First-principles data

r2SCAN run on In6NPAs4 in C2, Cd substituting for In (site 3 of 3), 1 in 24 finished: substitutional energy = 1.0 eV